First-principles data

Task: estimate the the study of a defect (r2SCAN, along one configuration coordinate) result for Na<sub>Al</sub> in Al1 Cd1 Cu1 S3 (Cm, #8).
Answer: width of the defect's emission band at half its height, at 300 K 0.17 eV

Task: estimate the r2SCAN result for S1 Sc2 (P4/nmm, #129).
Answer: bulk modulus 79 GPa

Q: What does r2SCAN+rVV10 give for Bi1 Te3 Zr4 (Pmmn, #59)?
A: The density is 7.72 g/cm³, the energy above competing phases is 31 meV/atom, the cohesive energy is 5.15 eV/atom and the states at Fermi level is 0.59 per eV per atom.

Q: What does r2SCAN give for Ca1 Fe1 La1 O6 Ti1 (Pc, #7)?
A: The bulk modulus is 183 GPa.

Q: What does r2SCAN give for a neutral In vacancy in InHf3N2 (P63/mmc)?
A: The change of the net moment by a vacancy is 0.00 μB.

Q: What does r2SCAN give for Cd1 Mo3 O12 Th1 (P6<sub>3</sub>/m, #176)?
A: The formation energy is -2.43 eV per atom.

Task: estimate the r2SCAN result for Ga1 N2 Zr4 (Cmcm, #63).
Answer: shear modulus 100 GPa and Young's modulus 252 GPa

Task: estimate the r2SCAN result for B8 Mn3 Mo3 (Pmm2, #25).
Answer: volume 8.9 Å³ per atom

Task: estimate the r2SCAN result for He<sub>i</sub> in Nb4 O6 Sr1 (P4/mmm, #123).
Answer: binding energy of one added He atom -1.21 eV, volume that one added He atom takes up 3.4 Å³ and change of the cell's net moment with one He atom added 0.00 μB

Task: estimate the r2SCAN result for the (101) facet of As2 O1 Sc4 (I4/mmm, #139) (remark: on (101), with the saddle 0.76 eV below the gas).
Answer: barrier to splitting gaseous NH3 in r2SCAN 0.00 eV

Q: What does r2SCAN give for C3 Ta2 Ti2 (C2/m, #12)?
A: The surface energy of the lowest termination of the easiest face at the C-rich limit is 2.38 J/m² and the work function of the lowest termination of the easiest face at the C-rich limit is 3.24 eV.

Task: estimate the HSE06 result for K1 O5 Sr2 Ta1 (Immm, #71).
Answer: calculated least direct gap 4.98 eV

In the lab, GaAs (cubic, F-43m) shows a band gap of 1.4 eV (298 K).
Q: What does G0W0 with spin-orbit coupling give for WZ GaAs?
A: The calculated band gap is 1.35 eV.

Task: estimate the r2SCAN result for Co3 Fe1 S8 (R-3, #148).
Answer: largest atomic moment 1.06 μB, magnetisation 0.21 T, size of the spin polarisation at Fermi level 100 % and lead of parallel spins over the best other order 49 meV per magnetic atom

Q: What does HSE06 give for Ga4SnC4 (P63mc)?
A: The calculated least direct gap is 1.91 eV and the calculated band gap with spin-orbit coupling is 1.35 eV.

Q: What does r2SCAN give for the (30-1) facet of Fe7 Ni3 (C2/m, #12)?
A: The work function is 4.79 eV.